m-zirconium dioxide, complex of a germanium substitutional on zirconium and a scandium substitutional on zirconium, charge 0, spin 1/2, about C1 symmetry, nucleus: Zr with 7 O at 2.04 to 2.33 Å, 2.17 Å from the atom with the most spin by r2SCAN on HSE06 geometries (remark: a lower, rearranged state exists) => ⁹¹Zr quadrupole coupling constant C_Q -36.0 MHz, N↑ − N↓ in the atom's Voronoi cell -0.016 electrons